Calculated properties

- α-Al$_2$O$_3$ (space group R$\bar{3}$c, rhombohedral), hydrogen–carbon complex (H$_\text{i}$–C$_\text{O}$), charge 0, spin 1/2, about C1 symmetry: PBEsol on HSE06 geometries summed spin population Σρ(Al) 0.10 electrons, summed spin population Σρ(C) 0.61 electrons, summed spin population Σρ(H) 0.06 electrons, summed spin population Σρ(O) 0.23 electrons
- wurtzite AlN, vacancy–oxygen complex (V$_\text{Al}$–O$_\text{N}$), charge -1, spin 1/2, about C1 symmetry: DD-PBE0 on HSE06 geometries summed spin population Σρ(Al) 0.01 electrons, summed spin population Σρ(N) 0.99 electrons, summed spin population Σρ(O) 0.00 electrons